With hybrid DFT (HSE06), we obtain for C on O's site next to W on Hf's site in HfZrO4 in Pc (polar orthorhombic phase, Hf and Zr in alternate (001) planes, charge -1, spin 1/2, on the O site with 1 Hf and 2 Zr at a mean 2.11 Å, about C1 symmetry, nucleus: C with 1 W at 1.79 Å and 2 Zr at 2.15 to 2.22 Å, part of the defect, 1.79 Å from the atom with the most spin) a smallest-magnitude principal value of the ¹³C hyperfine tensor of -4.16 MHz, a middle principal component of the carbon-13 HFC tensor (ordered by magnitude) of -14.8 MHz, a ¹³C hyperfine principal value A_zz (largest in magnitude) of -22.1 MHz and a core spin-polarisation contribution to the ¹³C Fermi contact term of 10.2 MHz.

With DFT (r2SCAN), we obtain for a Ga atom (bonded to 4 O; 3.66 Å from the defect) at an O vacancy holding one H (charge -1; as H on metal; the missing O was bonded to 1 In and 2 Ga; nearest metals Ga at 1.7 Å, Ga at 1.9 Å, In at 2.2 Å, In at 3.2 Å and Ga at 3.5 Å) in In-Ga-O in the amorphous phase (In:Ga at. ratio 1:2) (remark: such values missed their lab check; a learned potential made the glass; the structure isn't a minimum in HSE06; metals trap two of the electrons, and in HSE06 such forms are almost never as stable as charge +1) a C_Q(⁷¹Ga) of -9.8 MHz and an EFG asymmetry parameter η of 0.63.

With r²SCAN+rVV10, we obtain for a free-standing (111) slab of polar orthorhombic (Pca21) ZrO₂ with 5 cation layers (top and bottom surfaces each with 1 adsorbed HCl per 46 Å² cell, polar direction c) (remark: not checked against measurements; includes the effect of the field from its faces' net charge; it may have no barrier to the lower form; only metastable) a ΔE above the lowest-energy configuration found for the same film of 16 meV per cation.

Calculations on one extra Rh atom in a BPSG network with three B and two P to every 14 Si (for q = +2, averaged over cells with only the lowest-energy site of each counted) with DFT (r2SCAN) (remark: the glass is a bond-switching model) yield a Bader charge on the Rh atom of 1.31 e and a total spin moment M_tot of 3 μB.

Calculations on the complex formed by a N-on-O substitution and an Al-on-La substitution in hexagonal lanthanum oxide in P3̄m1 (charge +2, spin 1/2, on the O site with 4 La at a mean 2.39 Å, about C1 symmetry, nucleus: La with 7 O at 2.32 to 2.78 Å, 3.54 Å from the atom with the most spin) with DD-PBE0 on HSE06 geometries yield a spin density integrated over the atom's Voronoi cell of 0.004 electrons.

Calculations on an adlayer of dmap on Al-terminated Ni2Al3(10-11) (1.93 nm² cell, dmap: 1-dimethylamino-2-propoxide) with rev-vdW-DF2 (remark: not checked against measurements; a forced packing, past saturation) yield a coverage-dependent average formation energy per adsorbate, θ = 4.7 nm⁻², relative to CH₄, H₂O, NH₃ and H₂ in the gas phase of 3.37 eV.

Calculations on the reaction Al(CH3CH(CH2)CH3)3* → Al(CH3CH(CH2)CH3)2* + CH3CH(CH2)CH3* on Al-terminated RuAl(100) precovered with 1.9 (EtCp) per nm² (surface cell area 1.61 nm²) with RPBE//rev-vdW-DF2 (remark: counts from the reactant's rearranged layer; the top may be too high, as its layer is in a higher form than the reactant's; the search may have missed a lower arrangement of the layer; any barrier to entering the layer is left out) yield a transition-state energy referenced to the vapor-phase reactant of 2.29 eV.

Calculations on the C interstitial near the SiO₂/4H-SiC(112̄0) interface (6.3 Å into the 4H-SiC from interface 2, bonded to 1 C + 2 Si at charge +2, bonded to 1 C + 3 Si at charge -2, Fermi level at the VBM of 4H-SiC, against graphite) with hybrid DFT (HSE06) (remark: one site in one model; not checked against measurements) yield a formation energy of the +2 charge state of 4.05 eV, a formation energy of the +1 charge state of 4.95 eV, a formation energy of the 0 charge state of 6.55 eV, a formation energy of the -1 charge state of 8.90 eV and a formation energy of the -2 charge state of 11.69 eV.

Calculations on the step edge parallel to [11̄0] between (110) terraces of copper in Fm3̄m (no reconstruction, monolayer-high, from the (7 7 1̄) vicinal surface with 12.5 Å wide terraces) with DFT (PBEsol) (remark: the same calculation in r2SCAN+rVV10 missed its lab check; not converged with the slab's thickness or the k-mesh) yield a formation energy per step-edge period of 7 meV and a ledge energy per unit length of 2.6 meV/Å.

With PBE0-D3(BJ)//ωB97X-D3(BJ), we obtain for the gas-phase adduct of WO(CH₃O)₂Cl₂ with CH₃OH preceding protonolysis to WO(CH₃O)₃Cl and HCl (spin multiplicity 1) (remark: not checked against measurements) an enthalpy relative to the separated reactants at 298 K of -48.4 kJ/mol.

With one-shot HSE06 on r²SCAN+rVV10 orbitals and geometries, we obtain for a freestanding ZrO₂ membrane with (001) faces and 6 cation layers, derived from the monoclinic P21/c polymorph (p(2×1), clean surfaces, 2 Nd on Zr sites plus 1 O vacancy per 54 Å², dopants one cation layer below the surface) (remark: not checked against measurements; includes a lasting rearrangement of the host) a solution energy of Nd taking up hexagonal Nd₂O₃ and giving off monoclinic ZrO₂ of -0.291 eV per Nd.

With r²SCAN on HSE06 geometries, we obtain for a Ca-on-Ga substitution in beta-gallium oxide (charge +1, spin 1, on the Ga site with 6 O at a mean 2.00 Å, about C1 symmetry, nucleus: O with 3 Ga at 1.84 to 1.98 Å, 2.73 Å from the atom with the most spin) (remark: in a test radical the isotropic part was over 25% off the all-electron value) a ¹⁷O hyperfine coupling (A_xx + A_yy + A_zz)/3 of -13.1 MHz and an anisotropic ¹⁷O hyperfine coupling constant b (A∥ = a + 2b) of -11.2 MHz.

With r²SCAN ΔSCF on HSE06 geometries, we obtain for a Zr atom (bonded to 6 O at 1.96 to 2.52 Å; 1.8 Å from the defect's centre; 2.3 Å into the amorphous Hf0.5Zr0.5O2 from the interface) at an O vacancy (charge +2; 2.7 Å into the amorphous Hf0.5Zr0.5O2 from the interface) in a stack of amorphous Hf₀.₅Zr₀.₅O₂/amorphous SiO₂ heterostructure (remark: atoms' shifts narrowly missed their lab check; one small model of the interface; includes a wider rearrangement of the stack; atoms move off their sites) a ΔBE(Zr 3d) vs. the interior mean of defect-free amorphous Hf₀.₅Zr₀.₅O₂ of 0.48 eV.

With harmonic transition-state theory on rev-vdW-DF2, we obtain for the reaction MoHCp2* → MoH(Cp)* + (Cp)* on Mo(111) (remark: this method missed its lab check on barriers; an adsorbate's ring lies on the surface, and has nearly left its metal) a lg(k_fwd/s⁻¹) at 200 °C of 10.1, a lg(k_fwd/s⁻¹) at 300 °C of 10.5 and a lg(k_fwd/s⁻¹) at 400 °C of 10.9.

Calculations on SiH₄ adsorbed on Si-terminated CoSi₂(111) carrying 2.7 preadsorbed C5H5 per nm² (surface cell area 1.49 nm²) with optB88-vdW//rev-vdW-DF2 (remark: the same calculation in rev-vdW-DF2 missed its lab check on clean surfaces; the search may have missed a lower arrangement of the layer) yield a ΔE_ads (negative for stable adsorption) of -0.32 eV.

With r²SCAN+rVV10, we obtain for the reaction Si-C + HCl → Si-Cl + H-C of one molecule with one Si-C bond in a-SiCN:H (21 at.% H, Si₄₆N₃₂C₂₆H₂₈) (at one 1.92 Å bond picked as typical, with the attacked Si bonded to 1 H, 1 N and 2 C, and the leaving C to 4 Si at angles of 97°, 111° and 119° to the bond, in the product) (remark: the glass is a bond-switching model; the molecule splits at another bond first) a q_Bader(attacked Si) of 2.87 e, a leaving C Bader charge of -2.18 e, a partial charge (Bader) on the molecule's Cl of -0.78 e and a partial charge (Bader) on the transferred H of 0.10 e.